Calculated properties

Y4AsP2Se [P2/m], -1.5% equibiaxial strain in (001) by HSE06 → calculated band gap 0.00 eV